Computed values

| crystal | system | theory | remark | energy change on reaction (starting from the free gas and the empty glass, by-product lost to the gas phase, negative if energetically favoured) [eV] |
|---|---|---|---|---|
| amorphous Si36F8O68 representing fluorosilicate glass (SiOF) with 7 at.% F | reaction Si-F + H2 → Si-H + HF of one molecule with one Si-F bond, scissile bond 1.58 Å, one site picked for low product energy, Si reaction center bound to 1 F and 3 O, departing F bound to 1 Si | r2SCAN on r2SCAN+rVV10 geometries | the same calculation in r2SCAN+rVV10 missed its lab check on reaction energies; the glass is a bond-switching model | 1.38 |